First-principles data

Calculations on Zn2BeCl6 in No. 15 with r2SCAN+rVV10 yield a hole effective mass at 3° from the a axis of 3.4 mₑ, a hole eff. mass (b direction) of 4.0 mₑ and a hole mass 3° off the ab-plane normal of 7.1 mₑ.